Simulation summary

We ran scalar-relativistic LDA on an isolated neutral B–Nb atom pair (most stable electronic state found, E = 0 for the dissociated atoms) (remark: not checked against measurements) and found that its interaction energy (0.9 Å apart) is 54.41 eV, its interaction energy (1 Å apart) is 31.54 eV, its interaction energy (1.1 Å apart) is 17.64 eV, its interaction energy (1.2 Å apart) is 9.084 eV, its interaction energy (1.3 Å apart) is 3.354 eV and its interaction energy (1.4 Å apart) is -0.142 eV.